compound & symmetry & system & functional & remark & result \\
\hline
Mg4La4Bi3SbO2 & Amm2 & - & DFT-PBEsol & - & calculated band gap E$_g$ 0.00 eV \\
Mo$_2$VSnS$_8$ & P3m1, trigonal & Sb substituting for Mo (Sb$_{Mo}$) (site 1 of 2), substitution level 1/6 & PBEsol+DMFT & - & largest local d moment surviving at long times in the paramagnet 0.610 Bohr magnetons; maximum instantaneous local moment of a d shell 1.851 Bohr magnetons \\
HgGa2S2Se2 & C2 & As substituting for Se, 10% As & DFT-r2SCAN & - & net magnetic moment of the simulation cell (spin only) 1 Bohr magnetons; max. atomic spin moment m$_s$ 0.415 Bohr magnetons \\
MgScPtCu & F$\bar{4}$3m, cubic & Pd substituting for Pt (Pd$_{Pt}$), substitution level 1/8 & DFT-PBEsol & - & energy of substitution 0.63 eV \\
Y$_3$NiIn$_2$Ga$_3$ (10$\bar{1}$0) & P$\bar{6}$2m, hexagonal & film thickness 6.1 Å & DFT-HSE06 & - & calculated band gap E$_g$ 0.00 eV \\
Ag$_2$Al$_2$Se$_3$Te & C2, monoclinic & S substituting for Te (S$_{Te}$), substitution level 1/4 & DFT-HSE06 & - & lattice parameter along the a axis 12.59 Å; lattice parameter b 6.039 Å; unit-cell edge length c 6.100 Å; average bond length at the dopant site (4 nearest neighbors) 2.454 Å; relative change in mean atomic volume -2.415 % \\
AgH3NBr & P21/m & C substituting for N, 1 in 12 & DFT-PBEsol & - & energy of substitution 2.96 eV \\
MgZrPtPd & F-43m & (110) surface, 13.7 Å film & DFT (LDA) & doubtful: it includes the strain energy of another functional's geometry & specific surface energy 1.57 J/m2 \\
SrPdNiZn & R3m & neutral Zn-on-Pd antisite, 32-atom cell & DFT-PBEsol & - & density of states within about 0.4 eV of the Fermi energy 0.513 states/eV per atom \\
Ca$_2$PtPd$_3$Si$_4$ & C222, orthorhombic & - & r²SCAN+SOC & - & density of states within about 0.4 eV of the Fermi energy 0.409 states/eV per atom \\
Sc$_5$PdGa$_4$ (110) & P4/mmm, tetragonal & film thickness 9.4 Å & DFT-PBEsol & - & work function Φ 3.79 eV \\
EuSnF$_7$ (100) & P2$_1$, monoclinic & film thickness 11.8 Å & DFT-HSE06 & - & max. atomic spin moment m$_s$ 5.922 Bohr magnetons \\